DFT results

According to r2SCAN+U shifted to the HSE06 gap, perovskite potassium cobalt fluoride has a direct-transition absorption onset at α = 10 × 10⁴ cm⁻¹ of 7.34 eV, an optical absorption coefficient for vertical transitions at a wavelength of 589 nm of 0.00 per μm and a η_max of an ideal 0.5 μm thick solar cell (direct transitions only) of 0.0 %.

At the r2SCAN+rVV10 level, NaTl2US4 (space group P2/m) shows a hole mass 4° off the ab-plane normal of 0.47 m_0, a hole effective mass along the b axis of 1.8 m_0 and a hole effective mass mh* at 4° from [100] of 4.5 m_0.